Simulation summary

| crystal | theory | ω_ln [meV] | defect-free London length λ_L [nm] | coherence length ξ of the defect-free superconductor [nm] | product λ⟨ω²⟩ of EPC constant and mean square phonon frequency [meV²] |
|---|---|---|---|---|---|
| Ti3P-type Nb3Si | PBEsol | 17.9 | 110 | 722 | 178 |